First-principles data

Ca2ZrS4 in Pbam
functional: DFT-r2SCAN
vibrational free energy at 50 K: 37 meV atom⁻¹
vibrational free energy at 100 K: 34 meV atom⁻¹
vibrational free energy at 200 K: 19 meV atom⁻¹
vibrational free energy at 298 K: -7 meV atom⁻¹
vibrational free energy at 600 K: -128 meV atom⁻¹
vibrational free energy at 1000 K: -347 meV atom⁻¹

Cr4V2O9 in P-3c1, at 600 kelvin
functional: r²SCAN+U
heat-carrier mean free path (median): 23 nm
median group velocity vg of the heat carriers: 4.1 km s⁻¹
median lifetime of heat-carrying phonons: 4.6 ps

PrAsS in Pnma, conduction electrons
functional: DFT-HSE06
thermoelectric power at 900 K and a carrier density of 1e+18 cm⁻³: -42 uV/K
thermoelectric power at 900 K and a carrier density of 1e+19 cm⁻³: -74 uV/K
thermoelectric power at 900 K and a carrier density of 1e+20 cm⁻³: -119 uV/K

Sn5O6 in P2_1/c, conduction electrons
functional: r²SCAN + SOC
peak thermoelectric power factor per relaxation time at 300 K: 7.9 ×10¹⁰ W/(m K² s)
peak thermoelectric power factor per relaxation time at 600 K: 21 ×10¹⁰ W/(m K² s)
peak thermoelectric power factor per relaxation time at 900 K: 36 ×10¹⁰ W/(m K² s)